Simulation summary

Calculations on AuCu3-type ScGa3 (using the ScAl3 cell parameters) with r2SCAN meta-GGA yield a B0 of 79 GPa.